* rutile TiO2 with 1 Mg for Ti and 1 W for Ti in 16 formula units, lowest arrangement found, stress-free, space group Fmm2, the ideal rutile cell's axes a ≤ b: PBEsol on r2SCAN+rVV10 geometries (remark: not checked against measurements) mean Born dynamical charge of magnesium in the a direction 2.25 e, average Born dynamical charge of Mg along b 2.25 e, average c-axis Born charge of magnesium 2.79 e, mean Born dynamical charge of oxygen in the a direction -3.03 e, average Born dynamical charge of O along b -3.03 e, average c-axis Born charge of oxygen -3.61 e